Calculated properties

When a C atom (bonded to 3 H and Al; one of 2 alike) of intact adsorbed AlMe2Cl on (101)-oriented α-cristobalite SiO2 with 4.9 × 10¹⁴ surface F atoms/cm² (coverage 0.61 per nm²) is calculated with PBEsol ΔSCF on r2SCAN+rVV10 geometries (remark: not checked against measurements), the shift in C 1s binding energy from that of C bonded to 3 H and Al in gas-phase dimethylaluminum chloride (DMAC) is -0.84 eV.
When a C atom (bonded to 2 H, N and C; C-N 1.46 Å, C-C 1.51 Å; one of 2 alike) of intact adsorbed NEt3 on Ru(0001) surface with a 1/4 ML p(2×2) oxygen adlayer in hcp hollow sites (coverage 0.99 per nm²) is calculated with RPBE ΔSCF on r2SCAN+rVV10 geometries (remark: not checked against measurements), the core-level C 1s binding-energy shift (relative to C bonded to 2 H, N and C in gaseous NEt3, after adding the adsorbate-free surface's work function) is -0.55 eV.